Computed values

## Au8Ge (gold germanide) (space group I4/mmm, No. 139), (110) face, 6.2 Å thick film
hybrid DFT (HSE06) results
calculated E_gap: 0.00 eV

## CaMgIn (space group P31m), neutral Ar interstitial, 27-atom cell
DFT (r2SCAN) results
DOS within ~0.4 eV of E_F: 0.464 states/eV per atom

## ScSbSeTe2 (space group C2/m), neutral Te-on-Se antisite (next to 6 Sb), 30-atom cell
r²SCAN+D3(BJ) results
DOS within ~0.4 eV of E_F: 0.193 states/eV per atom

## Rb2AgRhCl6 (rubidium silver rhodium chloride) (space group P-3m1, No. 164)
r²SCAN+D3(BJ)-ATM results
electron band mass: 1.30 m_0

## Ca-Au-Zn compound CaAuZn3 (space group Cmcm, No. 63), (110) face, 10.2 Å thick film
vdW-DF3-opt2 results
work function φ: 3.94 eV

## Mg-Sc-Ga compound MgScGa6 (space group P4/mmm, No. 123), Ge_Ga center (site 1 of 2), 1 in every 24 substituted
hybrid DFT (HSE06) results
remark: doubtful: it includes the strain energy of another functional's geometry
substitution energy: 0.20 eV

## Y-Ni-Sn compound YNi4Sn6 (space group I-42m, No. 121)
PET-OMat-S (machine-learned potential) results
frequency of the lowest Γ-point optical mode (negative values denote imaginary frequencies): 47.61 cm^-1

## Ca4Pt3 (space group R-3m)
DFT (r2SCAN) results
heat of formation: -0.90 eV/atom